Calculated properties

formula & case & method & remark & result \\
\hline
the reaction CH2CO* → CH2* + CO* on Mo(321) & - & r2SCAN+rVV10//rev-vdW-DF2 & the same calculation in rev-vdW-DF2 missed its lab check & intrinsic activation energy of the surface step, from the adsorbed reactant 0.85 eV; E$_{TS}$ relative to the gas-phase reactant -2.45 eV \\
reaction Ru(PhEt)(chd)* → Ru(cyclo[CH2CHCHCHCHCH])(PhEt)* + H* on Ru(0001) precovered with 5.0 H per nm² & 1.59 nm² cell, PhEt: ethylbenzene, chd: 1,3-cyclohexadiene & rev-vdW-DF2 & this method missed its lab check on clean surfaces' barriers; the search may have missed a lower arrangement of the layer & intrinsic activation energy of the surface step, from the adsorbed reactant 1.21 eV; difference in gas-referenced transition-state energy between the covered and clean surfaces (covered − clean) 0.11 eV \\